crystal	space group	case	theory	result
AlNi6Zr	P4/mmm, #123	at 4 GPa	MACE-MPA-0 (machine-learned potential)	lowest zone-centre optic mode frequency (negative when imaginary) 130.1 cm⁻¹
In4HfO8	C2/m	-	r2SCAN meta-GGA	lowest zone-centre optic mode frequency (negative when imaginary) 62.52 cm⁻¹; ⟨ε∞⟩ 3.988; long-wavelength refractive index n∞ averaged over polarisation directions 1.997
alpha-titanium	-	+2.4% biaxial strain in the (10-10) plane	HISS	lowest zone-centre optic mode frequency (negative when imaginary) -79.99 cm⁻¹
ordered Cu2Sn0.5Si0.5S3	Cm, #8	-1.2% biaxial strain in the (001) plane	r2SCAN meta-GGA	lowest zone-centre optic mode frequency (negative when imaginary) 63.41 cm⁻¹
AgCuHfSe3	Cmcm	-	DFT (PBEsol)	lowest zone-centre optic mode frequency (negative when imaginary) 35.31 cm⁻¹
BeCd2Te4Zn	R3m, #160	+3% biaxial strain in the (0001) plane	r2SCAN meta-GGA	lowest zone-centre optic mode frequency (negative when imaginary) 27.35 cm⁻¹
Hf2MgN	Cmcm	-	r2SCAN meta-GGA	lowest zone-centre optic mode frequency (negative when imaginary) 59.98 cm⁻¹
C2Fe2La	I4/mmm, #139	+1.5% biaxial strain in the (001) plane	r2SCAN meta-GGA	lowest zone-centre optic mode frequency (negative when imaginary) 94.26 cm⁻¹
Ta2Cu2In	I4/mmm	-	DFT (PBEsol)	lowest zone-centre optic mode frequency (negative when imaginary) 75.34 cm⁻¹
AuBi3Co	P2_1/m, #11	+2% biaxial strain in the (001) plane	HSE06 hybrid DFT	lowest zone-centre optic mode frequency (negative when imaginary) 27.80 cm⁻¹
CsF6Li4Rb	Cmmm, #65	-	PET-MAD-S 1.6 (machine-learned potential)	lowest zone-centre optic mode frequency (negative when imaginary) 66.23 cm⁻¹
Nb8Sn	Fmmm, #69	-	r2SCAN meta-GGA	lowest zone-centre optic mode frequency (negative when imaginary) 80.17 cm⁻¹
Ta2V5	I4/mmm, #139	on the lattice of Ta2Nb5	DFT (PBEsol)	lowest zone-centre optic mode frequency (negative when imaginary) 31.43 cm⁻¹
BiCuSn	P6_3mc, #186	-	PET-MAD-S 1.6 (machine-learned potential)	lowest zone-centre optic mode frequency (negative when imaginary) 30.63 cm⁻¹
Al4PAs3	R3m	at 6 GPa	r2SCAN meta-GGA	lowest zone-centre optic mode frequency (negative when imaginary) 61.85 cm⁻¹; Tr(κL)/3 at 300 K 64.02 W/m·K; phonon thermal conductivity κph in the plane normal to c at 300 K 70.20 W/m·K; orientation-averaged phonon thermal conductivity at 300 K for isotopically pure material 64.02 W/m·K
Ag3TaTe4	P-43m	-	DFT (PBEsol)	lowest zone-centre optic mode frequency (negative when imaginary) 38.42 cm⁻¹; ⟨ε∞⟩ 7.477; Tr(κL)/3 at 300 K 2.800 W/m·K; orientation-averaged phonon thermal conductivity at 300 K for isotopically pure material 2.817 W/m·K; long-wavelength refractive index n∞ averaged over polarisation directions 2.734; linear birefringence (e-ray index minus o-ray index) 0.000
MgIn2Se4	I-4	-	DFT (PBEsol)	lowest zone-centre optic mode frequency (negative when imaginary) 63.48 cm⁻¹; Tr(κL)/3 at 300 K 3.347 W/m·K; phonon thermal conductivity κph in the plane normal to c at 300 K 2.910 W/m·K; c-axis phonon thermal conductivity κph at T = 300 K 4.221 W/m·K; orientation-averaged phonon thermal conductivity at 300 K for isotopically pure material 3.395 W/m·K
Cd6S3SeTe2	C2, #5	-	DFT (PBEsol)	lowest zone-centre optic mode frequency (negative when imaginary) 35.41 cm⁻¹
InPdZr	P6_3/mmc, #194	-	HSE06 hybrid DFT	lowest zone-centre optic mode frequency (negative when imaginary) 58.29 cm⁻¹
GeMoO2	C2/m, #12	-3% biaxial strain in the (010) plane, other dimensions held	r2SCAN meta-GGA	lowest zone-centre optic mode frequency (negative when imaginary) 71.31 cm⁻¹
CuIrTi	Cmcm, #63	on the lattice of TiCoCu	SevenNet-l3i5 (machine-learned potential)	lowest zone-centre optic mode frequency (negative when imaginary) 56.07 cm⁻¹
TiHfGa6	P4/mmm	-	DFT (PBEsol)	lowest zone-centre optic mode frequency (negative when imaginary) 76.95 cm⁻¹; 300 K lattice-scattering resistivity in the basal plane 18.05 μΩ·cm; c-axis ρe-ph at 300 K 17.93 μΩ·cm; EPC constant λ 0.755; mean free path of electrons at 300 K 5.168 nm
LaSeO3Cl	P21/m	-	HSE06 hybrid DFT	lowest zone-centre optic mode frequency (negative when imaginary) 38.80 cm⁻¹
AlF6Pt	C2/m, #12	on the lattice of PtInF6	rVV10	lowest zone-centre optic mode frequency (negative when imaginary) 90.11 cm⁻¹
K5PS	P4/mmm, #123	-	SOGGA	lowest zone-centre optic mode frequency (negative when imaginary) 49.10 cm⁻¹
Au2AgNiIn2	C2	-	r2SCAN meta-GGA	lowest zone-centre optic mode frequency (negative when imaginary) 31.47 cm⁻¹
Al2BGa2P5	R3m, #160	+1.5% biaxial strain in the (10-10) plane	DFT (PBEsol)	lowest zone-centre optic mode frequency (negative when imaginary) 64.66 cm⁻¹
In2PbBr6	R3	-	DFT (PBEsol)	lowest zone-centre optic mode frequency (negative when imaginary) 36.80 cm⁻¹; ⟨ε∞⟩ 4.822; long-wavelength refractive index n∞ averaged over polarisation directions 2.196
HISSr	P6_3mc, #186	-	r2SCAN meta-GGA	lowest zone-centre optic mode frequency (negative when imaginary) 39.25 cm⁻¹
ordered Ta0.5Nb0.5PO5	Amm2, #38	-	r2SCAN meta-GGA	lowest zone-centre optic mode frequency (negative when imaginary) 29.17 cm⁻¹; ⟨ε∞⟩ 3.502; long-wavelength refractive index n∞ averaged over polarisation directions 1.871
Ag2GaSr	R-3m, #166	+1.6% uniaxial strain along [1-100], other dimensions held	HSE06 hybrid DFT	lowest zone-centre optic mode frequency (negative when imaginary) 42.84 cm⁻¹
ordered In0.4Al0.6P0.2As0.8	I-4m2, #119	at 8 GPa	r2SCAN meta-GGA	lowest zone-centre optic mode frequency (negative when imaginary) 44.15 cm⁻¹; ⟨ε∞⟩ 8.787; long-wavelength refractive index n∞ averaged over polarisation directions 2.964